{"compound": "bare cubic TaN(100), distorted", "system": "Si atom (bonded to 3 H and Si, and to N of the surface) of intact adsorbed Si2H6, coverage 0.65 per nm²", "method": "PBEsol ΔSCF on r2SCAN+rVV10 geometries", "remark": "not checked against measurements; the thin slab distorts; the surface is metastable, as it has a lower form; the slab is probably too thin, so it may be 0.4 eV off; at best metastable, as a reacted form is lower", "Si 2p3/2 binding energy shift with respect to Si bound to 3 H and another Si in gaseous Si2H6 (adsorbate-free surface's work function added) [eV]": -1.93}
{"compound": "pristine W(110)", "system": "Si atom (in SiH; bonded to H, and to 4 W of the surface) of the adsorbed product of the step SiH2* → SiH* + H* (earlier: SiH4 dissociates at its bond to H, then the fragment gives H to the face), coverage 0.88 per nm²", "method": "r2SCAN ΔSCF on r2SCAN+rVV10 geometries", "remark": "not checked against measurements; the product may have lower forms", "XPS chemical shift of Si 2p3/2 vs. Si bonded to 4 H in SiH4(g) (adsorbate-free surface work function added) [eV]": -3.57, "silicon 2p3/2 chemical shift (initial-state part, relative to silicon bonded to 4 H in SiH4 vapour, after adding the work function of the surface without adsorbates) [eV]": 0.48, "final-state (FS) term of the Si 2p3/2 CLS (ref. Si bound to 4 H in SiH4 gas, adsorbate-free surface WF added) [eV]": -4.05}